Computed values

crystal; symmetry; theory; elastic stiffness constant C44 [GPa]; elastic stiffness constant C55 [GPa]; elastic stiffness constant C66 [GPa]
orthorhombic Fe6Ni5Ga; Immm; r2SCAN; 111; 149; 113